We ran rVV10 on AlInIr4Mn2 in P4/mmm and found that its calculated bandgap is 0.00 eV.